Ga4SbAs3 [P-43m] was studied in r2SCAN with spin–orbit coupling (remark: The undoped crystal's own electrons and holes change the coefficient by 10 μV/K or more up to 10¹⁸ per cm³ at 600 K and up to 10¹⁹ at 900 K, and the second set's often at heavier doping and lower temperature too. Those values, of which some even have their sign reversed, hang on the gap, and on giving electrons and holes the same relaxation time. r2SCAN usually makes a gap too narrow. HSE06 gives these bands a gap of 0.69 eV), where its Seebeck coefficient S of the undoped material at 300 K equals -433 uV/K, its Seebeck coefficient S of the undoped material at 600 K equals -205 uV/K and its Seebeck coefficient S of the undoped material at 900 K equals -136 uV/K.

Electron carriers in Sc<sub>2</sub>O<sub>2</sub>Te [I4/mmm, no. 139] was studied in r2SCAN with spin–orbit coupling (remark: The undoped crystal's own electrons and holes change the coefficient by 10 μV/K or more up to 10¹⁸ per cm³ at 300 K, up to 10²⁰ at 600 K and up to 10²⁰ at 900 K, and the second set's often at heavier doping and lower temperature too. Those values, of which some even have their sign reversed, hang on the gap, and on giving electrons and holes the same relaxation time. r2SCAN usually makes a gap too narrow. HSE06 gives these bands a gap of 0.55 eV), where its 300 K Seebeck coefficient when doped to 1e+18 carriers per cubic centimeter equals -533 uV/K, its 300 K Seebeck coefficient when doped to 1e+19 carriers per cubic centimeter equals -422 uV/K, its 300 K Seebeck coefficient when doped to 1e+20 carriers per cubic centimeter equals -225 uV/K and its 300 K Seebeck coefficient when doped to 1e+21 carriers per cubic centimeter equals -52 uV/K.